DFT results

1. BiRu2AlO6 (R3): PBEsol density of states within about 0.4 eV of the Fermi level 0.542 states/eV per atom, spin polarisation near the Fermi level -43.52 %, largest spin moment on one atom 0.679 μB
2. Y2ZrO5 (C2/c), neutral Zr-site vacancy, 32-atom supercell, referenced to the pure elements: r2SCAN+D3(BJ)-ATM (remark: doubtful: the cell, or its vacuum, may be too small for this result) formation energy 16.4 eV
3. LaZnPS (R-3m): PBEsol formation energy -1.2 eV/atom
4. K2CuP (Cmcm), neutral P on the Cu site, 32-atom supercell: HSE06 calculated widest gap near the Fermi level 1.443 eV, calculated gap between filled and empty levels 1.443 eV
5. RuIr5 (P4/mmm), (110) surface, 5.7 Å film: PBEsol+DMFT calculated band gap 0.0 eV
6. Y3Au2Ag3 (P31m), neutral H in an interstitial position, 24-atom supercell, referenced to the pure elements: MACE-MPA-0 (machine-learned potential) formation energy -0.3 eV
7. Fe4AsP3Se4 (P1): PBEsol formation energy -0.5 eV/atom
8. TaV2Ru (F-43m), (110) facet, d_slab = 6.5 Å: TM work function 4.7 eV